First-principles data

| Compound | Space group | Method | Bandwidth of hyperbolic dispersion [eV] | Mean interband ε″ (800–2500 nm) |
|---|---|---|---|---|
| orthorhombic Sc₂ZnGa₅ | Pbam, no. 55 | r2SCAN | 0.00 | 22 |
| monoclinic La₃Rh₄Ga₄ | C2/m, no. 12 | r2SCAN | 0.00 | 43 |
| Ba2Au7Al12 | P-6 | r2SCAN | 0.00 | 55 |
| hexagonal Y₃Rh₉Sn₃Ge₂ | P-62m, no. 189 | r2SCAN | 0.00 | 40 |